| compound | case | method | remark | binding energy (positive if bound) relative to 2 separate atoms of interstitial H 4.6 Å into the amorphous HfO2 (Fermi level at the CBM of GaN) [eV] |
|---|---|---|---|---|
| V_O–2H complex near the HfO2/GaN(0001) interface | a-HfO2/GaN(0001) Ga-face, interface 1, 0.8 Å into the a-HfO2 | r2SCAN | one site in one model; includes a wider rearrangement of the stack; not checked against measurements | 0.82 |